Calculated properties

Crystal  Space group  Case  Functional  Remark  Result
In-Zn-O in the amorphous phase (In:Zn at. ratio 1:2)  -  O atom (bonded to 2 In and 2 Zn at 2.02 to 2.16 Å), quenched, defect-free, sample ID 1  r2SCAN meta-GGA  such values missed their lab check; a learned potential made the glass  quadrupole coupling C_Q of ¹⁷O 1.74 MHz; field-gradient asymmetry η 0.61
an isolated pair of neutral Mn and Pb atoms  -  lowest electronic state found, relative to the separate atoms  scalar-relativistic PBE0  not checked against measurements; lacks spin-orbit coupling, which matters here  interaction energy (1 Å apart) 191.5 eV; interaction energy (1.1 Å apart) 126.7 eV; interaction energy (1.2 Å apart) 84.83 eV; interaction energy (1.3 Å apart) 56.74 eV; interaction energy (1.4 Å apart) 37.73 eV; interaction energy (1.5 Å apart) 24.96 eV
bare RuAl(110)  -  surface Ru atom (bonded to 2 H, 6 Al and 4 Ru, and to B of the adsorbate; 0.2 Å above the adsorbate-free surface's top heavy atom) beside reacted B2H6 (split into B2H4 (on Ru) and 2 × H (on Ru)), coverage 1.00 per nm²  RPBE ΔSCF on r2SCAN+rVV10 geometries  its lab check passed, but had no case like this; its calibration, in a metal, may not carry over; other products may be lower  core-level Ru 3d5/2 binding energy (from the Fermi level, calibrated to one measured line) 279.47 eV
alpha-quartz silicon(IV) oxide  -  interstitial He, ground-state configuration along the migration path  HSE06 hybrid DFT  not checked against measurements  lowest principal value of the elastic dipole (positive if it expands the crystal) (charge 0) 0.3 eV; middle principal value of the elastic dipole (positive if it expands the crystal) (charge 0) 1.7 eV; highest principal value of the elastic dipole (positive if it expands the crystal) (charge 0) 3.4 eV
pristine Ru(0001)  -  ordered monolayer of the carboxylic acid C13H10O2 (R-COOH → RCOO* + ½ H2, R = biphenyl-4-yl)  BEEF-vdW on rev-vdW-DF2 geometries  not checked against measurements; a small difference, which magnifies errors  reaction energy per added molecule (on going from 3.17 to 3.97 per nm², negative if favourable) -2.1 eV; reaction energy per added molecule (on going from 3.97 to 4.54 per nm², negative if favourable) -0.6 eV
wurtzite ZnO alloyed with Ca at 33.3% of the cation sites  -  stress-free, one Zn32Ca16O48 SQS, most favourable unconstrained ferroelectric reversal path identified in a cell of 48 f.u.  HSE06 on r2SCAN+rVV10 geometries  -  calculated band gap (at the transition state) 3.3 eV
gas-phase reaction W(NtBu)2(NMe2)2 + NH3 → W(NtBu)2(NH2)(NMe2) + HNMe2  -  -  PBE0-D3(BJ)  not checked against measurements; the barrier from the reactants' complex may be much higher  activation enthalpy at 298 K (one step, from separated reactants) 41.8 kJ/mol; activation entropy at 298 K and 1 bar (one step, from separated reactants) -169 J/(mol K)
reaction of ZrF4 with N2H4 to form Zr(NH2NH)F3 and HF in the gas phase  -  -  PBE0-D3(BJ)//ωB97X-D3(BJ)  the same calculation in ωB97M-V missed its lab check on transition metals' reaction enthalpies  reaction enthalpy at 298 K 57.1 kJ/mol
oxidation of the Si-Si linkage in Si(SiH3)2(OH)-SiH3 (a molecular model of silicon) in aqueous media with H2O2 as the oxidant  -  1 further explicit water, etchant at 1 mol/L, multistep oxidation  DLPNO-CCSD(T)/CBS//B3LYP-D4 plus ωB97M-V/SMD solvation  this method missed its lab check; the change with temperature is unreliable  log10 of the Eyring rate per bond in s⁻¹ (80 °C, 1 mol/L of etchant) -7.5
amorphous-phase InGaZnO4  -  reaction Ga-O + H2 → Ga-H + H-O of one molecule with one Ga-O bond, single representative site, bond length 2.01 Å, nearest neighbors 5 O for the attacked Ga and 2 Ga and 2 Zn for the leaving O, whose other bonds lie at 89°, 106° and 126° to the breaking bond  rev-vdW-DF2 on r2SCAN+rVV10 geometries  the same calculation in r2SCAN+rVV10 missed its lab check on reaction energies; a learned potential made the glass; other bonds change too; the search is unsure in glasses with a metal; reducing the cations instead may be far more favourable  reaction energy (from the free gas and the empty glass, negative if favourable) 1.28 eV
SiMe3(NHSiMe3) adsorbed on Si(100)-(2×1), with one OH and one H on each dimer, and every OH on the same side of the row  -  coverage 0.85 × 10¹⁴ cm⁻², molecular state  ωB97M-V//r2SCAN+rVV10  not checked against measurements  adsorption energy (negative if bound) -0.91 eV
zirconium monosilicide  Cmcm  site-exchange disorder, long-range order parameter S = 0.75, with 1 fully ordered and 0 fully disordered, static lattice, directionally averaged  PBEsol + Kubo-Greenwood  not checked against measurements; the lattice partly rebuilt itself on relaxing; a cell changed shape, which a film might not allow  residual resistivity 178 μΩ cm